First-principles data

Task: estimate the r2SCAN+rVV10 result for C14H14N4O6 in P-1, no. 2.
Answer: me* 2.60 m_0

Task: estimate the r2SCAN result for Ba2Zn2As2O in C2/m, no. 12.
Answer: me* 0.32 m_0

Q: What does r2SCAN give for TbYCu2O4 in P-3m1, no. 164?
A: The me* is 0.80 m_0.

Q: What does r2SCAN+rVV10 give for Na2BiInTe4 in P2/m, no. 10?
A: The me* is 0.30 m_0.

Q: What does r2SCAN give for K2Mo3As4O20 in C2/c?
A: The me* is 5.90 m_0.

Q: What does r2SCAN give for Li2ZnSiSe4 in Pc, no. 7?
A: The me* is 0.86 m_0.

Task: estimate the r2SCAN+U result for ZnCrSi4O10 in P4/ncc, no. 130.
Answer: me* 0.56 m_0

Task: estimate the r2SCAN result for elpasolite Rb2NaYF6 in Fm-3m, no. 225.
Answer: me* 0.52 m_0

Task: estimate the r2SCAN+rVV10 result for C2H4F2O6Pb2S2 in C2/c, no. 15.
Answer: me* 2.20 m_0

Task: estimate the r2SCAN+rVV10 result for C24H26O6S2 in P-1, no. 2.
Answer: me* 5.70 m_0

Q: What does r2SCAN give for Na2HfS3 in C2/m, no. 12?
A: The me* is 0.77 m_0.

Task: estimate the r2SCAN+rVV10 result for diyttrium tritelluride in R-3, no. 148.
Answer: me* 0.87 m_0

Q: What does r2SCAN give for Na2HfSi2O7 in P-1, no. 2?
A: The me* is 0.51 m_0.

Q: What does r2SCAN+rVV10 give for KTl2SeF in P2_1/m, no. 11?
A: The me* is 0.47 m_0.

Task: estimate the r2SCAN+rVV10 result for ordered Cs0.5K0.5I0.5Br0.5 in R3m, no. 160.
Answer: me* 0.38 m_0

Task: estimate the r2SCAN result for Na3ReO5 in P3121.
Answer: me* 9.70 m_0

Task: estimate the r2SCAN+U result for Mn2Nb3VO12 in Pc, no. 7.
Answer: me* 18.00 m_0

Task: estimate the r2SCAN result for ordered Rb0.4Li0.6Cl in Immm, no. 71.
Answer: me* 0.63 m_0

Task: estimate the r2SCAN result for Li11Nb12O36 in P1, no. 1.
Answer: me* 4.40 m_0

Q: What does r2SCAN+rVV10 give for C7H10N6O8S in P-1, no. 2?
A: The me* is 13.00 m_0.

Task: estimate the r2SCAN result for Fr2AgF8 in I4/mmm, no. 139.
Answer: me* 36.00 m_0

Q: What does r2SCAN+rVV10 give for YSc3Te6 in P21/m?
A: The me* is 0.93 m_0.

Q: What does r2SCAN give for CaMgSnO4 in Imma, no. 74?
A: The me* is 0.37 m_0.

Task: estimate the r2SCAN+rVV10 result for Pb7Bi4Se13 in C2/m, no. 12.
Answer: me* 0.19 m_0